a shorted capacitor of polar (Pca21) Hf0.5Zr0.5O2 (001) between Mo(110) electrodes, 8 cation planes thick, ordered alloy, bcc Mo strained to fit the film, single domain, polarization counted from cubic fluorite, with Sn in place of all the outermost cations at its top interface, polarized away from the top interface
functional: r²SCAN+rVV10
remark: not checked against measurements; an interface reacted
electric field in the film perpendicular to the interfaces (positive in the polarisation direction): -5.0 MV/cm

shorted FeCAP made of (001)-oriented Pca21 Hf0.5Zr0.5O2 and (111)-oriented, hafnium-terminated HfN electrodes, 8 cation planes thick, ordered alloy, rock-salt HfN strained to fit the film, abrupt single-domain model, polarization counted from cubic fluorite
functional: LDA on r²SCAN+rVV10 geometries
remark: not checked against measurements; the electrode is strained by up to 5.3%; the film became distorted at an interface
electric field in the film perpendicular to the interfaces (positive in the polarisation direction): -2.6 MV/cm

(001)-oriented SrRuO3/P4mm-PbTiO3/SrRuO3 heterostructure with RuO2-terminated electrodes under short-circuit boundary conditions, 17 cation planes thick, ending in PbO, cubic perovskite SrRuO3 strained to fit the film, abrupt single-domain model, with Ca in place of all the outermost cations at its top interface, polarized toward the top interface
functional: TASK on r²SCAN+rVV10 geometries
remark: not checked against measurements; sensitive to spin; a band edge is near the Fermi level in r2SCAN+rVV10, so carriers may spill into the film
electric field in the film perpendicular to the interfaces (positive in the polarisation direction): -4.6 MV/cm

shorted FeCAP made of (001)-oriented Pca21 Hf0.5Zr0.5O2 and (100)-oriented, oxygen-terminated RuO2 electrodes, 10 cation planes thick, ordered alloy, rutile RuO2 strained to fit the film, abrupt single-domain model, polarization counted from cubic fluorite
functional: TASK on r²SCAN+rVV10 geometries
remark: not checked against measurements; sensitive to spin
electric field in the film perpendicular to the interfaces (positive in the polarisation direction): -7.8 MV/cm